According to B3LYP-D4/C-PCM, the intermediate in the aqueous oxidation of the Si-H bond of Si(OH)-H on an edge of a ten-atom cage cut from silicon and capped with H, as on a (100) face (a cluster model of silicon) by peracetic acid with HF (3 further explicit waters, etchant at 1 mol/L, its parts already together, multistep oxidation; at this point: adduct) has a Si-H distance (bond to the leaving group) of 1.480 Å. According to B3LYP-D4/C-PCM, the second intermediate in the aqueous cleavage of the Si-H bond of SiH(SiH3)F-H (a cluster model of silicon) by OH⁻ (3 further explicit waters, etchant at 1 mol/L, associative path; at this point: with the bond broken and a new group on the center) has a Si-H distance (bond to the leaving group) of 3.386 Å, a Si-O distance (new bond) of 1.618 Å and an angle between the new bond and the bond to the leaving group of 36 degrees.